First-principles data

## elementary step SiHF* → SiF* + H* on the Si-terminated (210) surface of HfSi (cell with b < c < a)
rev-vdW-DF2 results
dTS(Si-H), breaking bond: 2.17 Å
rigid-slab imaginary frequency at the first-order saddle point, given as a positive number: 613 cm^-1
q_Bader(ads) at the TS: -0.75 e
ΔZPE‡ (forward): -0.08 eV

## the reaction SiH3N(CH3)2* → SiH2N(CH3)2* + H* on Si-terminated tetragonal MoSi2(112) precovered with 6.5 Br per nm², 1.24 nm² cell
rev-vdW-DF2 results
remark: the layer has a lower arrangement that the search missed; the surface itself rearranges
dTS(Si-H), breaking bond: 2.12 Å
rigid-slab imaginary frequency at the first-order saddle point, given as a positive number: 257 cm^-1
q_Bader(ads) at the TS: -0.20 e
ΔZPE‡ (forward): -0.09 eV

## the reaction SiH4* → SiH3* + H* on Si-terminated Mo3Si(110) precovered with 3.0 CO per nm², 1.35 nm² cell
rev-vdW-DF2 results
dTS(Si-H), breaking bond: 2.34 Å
rigid-slab imaginary frequency at the first-order saddle point, given as a positive number: 498 cm^-1
q_Bader(ads) at the TS: -0.44 e
ΔZPE‡ (forward): -0.07 eV

## the reaction SiH2Cl2* → SiHCl2* + H* on Ni/Si-terminated NiSi(111) precovered with 2.6 PF3 per nm², 1.16 nm² cell
rev-vdW-DF2 results
remark: the barrier may be too high, as the path starts above the reactants' lowest state; the layer rearranges into a higher form than its reference, and a lower one may exist
dTS(Si-H), breaking bond: 1.60 Å
rigid-slab imaginary frequency at the first-order saddle point, given as a positive number: 129 cm^-1
q_Bader(ads) at the TS: 0.02 e
ΔZPE‡ (forward): -0.03 eV

## the reaction SiH(CH3)3* → Si(CH3)3* + H* on Mo(110) precovered with 5.3 Br per nm², 1.12 nm² cell
rev-vdW-DF2 results
remark: the layer rearranges into a higher form than its reference, and a lower one may exist
dTS(Si-H), breaking bond: 1.68 Å
rigid-slab imaginary frequency at the first-order saddle point, given as a positive number: 89 cm^-1
q_Bader(ads) at the TS: -0.16 e
ΔZPE‡ (forward): -0.03 eV

## Si3H8* → SiH3SiH2SiH2* + H* on Ru/Si-terminated CsCl-type RuSi(110) with 12.3 F/nm² preadsorbed, 0.97 nm² of surface per periodic cell
rev-vdW-DF2 results
remark: the layer has a lower arrangement that the search missed; the surface itself rearranges; counts from the reactant's rearranged layer; may include a further rebuilding of the surface
dTS(Si-H), breaking bond: 2.85 Å
rigid-slab imaginary frequency at the first-order saddle point, given as a positive number: 563 cm^-1
q_Bader(ads) at the TS: 0.25 e
ΔZPE‡ (forward): -0.04 eV

## SiH2Cl2(ads) → SiHCl2(ads) + H(ads) on acac-precovered (2.6 nm⁻²) Co/Si-terminated CoSi(100), 1.56 nm² cell, acac: acetylacetonate
rev-vdW-DF2 results
dTS(Si-H), breaking bond: 2.02 Å
rigid-slab imaginary frequency at the first-order saddle point, given as a positive number: 163 cm^-1
q_Bader(ads) at the TS: -0.26 e
ΔZPE‡ (forward): -0.07 eV

## surface reaction SiH3N(CH3)2_ad → SiH2N(CH3)2_ad + H_ad on Si-terminated WSi2(112) (tetragonal phase) in the presence of 12.9 coadsorbed O per nm², 1.24 nm² of surface per periodic cell
rev-vdW-DF2 results
remark: the surface itself rearranges; may include a further rebuilding of the surface
dTS(Si-H), breaking bond: 2.04 Å
rigid-slab imaginary frequency at the first-order saddle point, given as a positive number: 1116 cm^-1
q_Bader(ads) at the TS: -0.42 e
ΔZPE‡ (forward): -0.08 eV

## elementary step SiH3CH3* → SiH2CH3* + H* on the Cl-precovered (8.8 per nm²) Si-terminated RhSi(011) surface of MnP type, axes b < a < c, 1.58 nm² of surface per periodic cell
rev-vdW-DF2 results
dTS(Si-H), breaking bond: 1.82 Å
rigid-slab imaginary frequency at the first-order saddle point, given as a positive number: 416 cm^-1
q_Bader(ads) at the TS: 0.40 e

## dissociation of adsorbed Si3H8 into adsorbed SiH3SiH2SiH2 and adsorbed H on the Si-terminated (011) surface of PtSi (b < a < c setting) precovered with 15.8 Si per nm², 1.58 nm² of surface per periodic cell
rev-vdW-DF2 results
remark: the search may have missed a lower arrangement of the layer
dTS(Si-H), breaking bond: 1.66 Å
rigid-slab imaginary frequency at the first-order saddle point, given as a positive number: 220 cm^-1
q_Bader(ads) at the TS: -0.24 e
ΔZPE‡ (forward): -0.05 eV

## the reaction SiH2(CH3)2* → SiH(CH3)2* + H* on W(110)
rev-vdW-DF2 results
remark: it probably has a faster way to split
dTS(Si-H), breaking bond: 2.01 Å
rigid-slab imaginary frequency at the first-order saddle point, given as a positive number: 446 cm^-1
q_Bader(ads) at the TS: -0.56 e
ΔZPE‡ (forward): -0.04 eV

## the reaction cyclo[C(CH3)(SiH)CHCHCHCH]* → cyclo[C(CH3)(Si)CHCHCHCH]* + H* on Si-terminated ZrSi2(021) (axes c < a < b)
rev-vdW-DF2 results
dTS(Si-H), breaking bond: 2.09 Å
rigid-slab imaginary frequency at the first-order saddle point, given as a positive number: 741 cm^-1
q_Bader(ads) at the TS: -0.43 e
ΔZPE‡ (forward): -0.07 eV